First-principles data

We ran DFT (r2SCAN) on Y4SnSbSeS in P2/m and found that its formation energy is -1.64 eV per atom.

When orthorhombic TaNb$_{3}$C$_{3}$ in Cmcm, No. 63 is calculated with DFT (r2SCAN), the formation energy is -0.65 eV per atom.